{"formula": "sodium barium plutonium oxide (NaBa4Pu3O12)", "sg": "C2/m", "xc": "r2SCAN+U", "per-atom electron population of the occupied Ba(5p) states": 5.9, "occupied Ba 5p band centre relative to the VBM [eV]": -12.02, "per-atom electron population of the occupied Pu(6d) states": 1.6, "occupied Pu 6d band centre relative to the VBM [eV]": -3.75, "per-atom electron population of the occupied Pu(5f) states": 4.8, "occupied Pu 5f band centre relative to the VBM [eV]": -1.84}